Calculated properties

## triclinic C10H16BrN2S4Sb in P-1, no. 2
r²SCAN+rVV10 results
mean Bader charge (N): -1.26 e
mean Bader charge (H): 0.04 e
mean Bader charge (Sb): 1.32 e
mean Bader charge (C): 0.18 e
mean Bader charge (S): -0.15 e
mean Bader charge (Br): -0.63 e

## triclinic C10H5ClF2N2OS in P-1, no. 2
r²SCAN+rVV10 results
mean Bader charge (F): -0.69 e

## monoclinic PtTiS4 in P2/m, no. 10
r²SCAN+rVV10 results
mean Bader charge (Pt): 0.51 e
mean Bader charge (Ti): 1.89 e
mean Bader charge (S): -0.60 e

## rhombohedral Bi2CoTiO6 in R3, no. 146
r²SCAN+U results
mean Bader charge (Bi): 1.96 e
mean Bader charge (Co): 1.41 e
mean Bader charge (Ti): 2.34 e
mean Bader charge (O): -1.28 e

## orthorhombic SrCuP2 in Fmm2, no. 42
r²SCAN results
mean Bader charge (Sr): 1.42 e
mean Bader charge (Cu): 0.25 e
mean Bader charge (P): -0.83 e

## CaBi4Ti4O15 in Cmc21
r²SCAN results
mean Bader charge (Ca): 1.61 e
mean Bader charge (Bi): 1.99 e
mean Bader charge (Ti): 2.31 e
mean Bader charge (O): -1.25 e

## cubic AgBi2S4 in Fd-3m, no. 227
r²SCAN+rVV10 results
mean Bader charge (Ag): 0.53 e
mean Bader charge (Bi): 1.37 e
mean Bader charge (S): -0.82 e

## trigonal Tl2IrF6 in P-3m1, no. 164
r²SCAN results
mean Bader charge (Tl): 0.93 e
mean Bader charge (Ir): 2.13 e
mean Bader charge (F): -0.66 e

## orthorhombic Y3PdSe2 in Fddd, no. 70
r²SCAN results
mean Bader charge (Y): 1.75 e
mean Bader charge (Pd): -2.14 e
mean Bader charge (Se): -1.55 e

## orthorhombic CaLaGe2 in Amm2, no. 38
r²SCAN results
mean Bader charge (Ca): 1.33 e
mean Bader charge (La): 1.28 e
mean Bader charge (Ge): -1.31 e

## tetragonal Ir2PdGa3 in P4/mmm, no. 123
r²SCAN results
mean Bader charge (Ir): -0.90 e
mean Bader charge (Pd): -0.50 e
mean Bader charge (Ga): 0.77 e

## monoclinic Rb6AuH3Cl2 in C2/m, no. 12
r²SCAN+rVV10 results
mean Bader charge (Rb): 0.80 e
mean Bader charge (Au): -0.78 e
mean Bader charge (H): -0.77 e
mean Bader charge (Cl): -0.85 e

## Y3ScC2Te2 in P3m1
r²SCAN results
mean Bader charge (Y): 1.80 e
mean Bader charge (Sc): 1.72 e
mean Bader charge (C): -2.28 e
mean Bader charge (Te): -1.29 e

## hexagonal CaSc3 in P-6m2, no. 187
r²SCAN results
mean Bader charge (Ca): 0.92 e

## monoclinic SrCdMn2Cl8 in P2/m, no. 10
r²SCAN+U+rVV10 results
mean Bader charge (Sr): 1.62 e
mean Bader charge (Cd): 1.24 e
mean Bader charge (Mn): 1.48 e
mean Bader charge (Cl): -0.73 e

## Hf3NiSi3 in C2/m
r²SCAN results
mean Bader charge (Hf): 1.44 e
mean Bader charge (Ni): -0.93 e
mean Bader charge (Si): -1.13 e

## tetragonal SrZnAsF in P4/nmm, no. 129
r²SCAN results
mean Bader charge (Sr): 1.61 e
mean Bader charge (Zn): 0.52 e
mean Bader charge (As): -1.26 e
mean Bader charge (F): -0.87 e

## monoclinic Hf3NiPd3As4 in Pm, no. 6
r²SCAN results
mean Bader charge (Hf): 1.73 e
mean Bader charge (Ni): -0.13 e
mean Bader charge (Pd): -0.53 e
mean Bader charge (As): -0.87 e

## triclinic C12H25NO13 in P1, no. 1
r²SCAN+rVV10 results
mean Bader charge (C): 0.69 e
mean Bader charge (H): 0.34 e
mean Bader charge (O): -1.20 e
mean Bader charge (N): -1.34 e

## tetragonal Ti2VAuN in P4/mmm, no. 123
r²SCAN results
mean Bader charge (Ti): 1.52 e
mean Bader charge (V): 1.10 e
mean Bader charge (Au): -2.19 e
mean Bader charge (N): -1.95 e

## hexagonal Zr3Rh2IrAl3 in P-62m, no. 189
r²SCAN results
mean Bader charge (Zr): 1.61 e
mean Bader charge (Rh): -2.66 e
mean Bader charge (Ir): -3.88 e
mean Bader charge (Al): 1.46 e

## hexagonal WMoSeS3 in P-6m2, no. 187
r²SCAN+rVV10 results
mean Bader charge (W): 1.47 e
mean Bader charge (Mo): 1.17 e
mean Bader charge (Se): -0.50 e
mean Bader charge (S): -0.71 e

## Suzuki-type Na6CdCl8
r²SCAN results
mean Bader charge (Na): 0.88 e
mean Bader charge (Cd): 1.21 e
mean Bader charge (Cl): -0.81 e

## hexagonal TiBi in P63/mmc, no. 194
r²SCAN results
mean Bader charge (Ti): 1.18 e
mean Bader charge (Bi): -1.18 e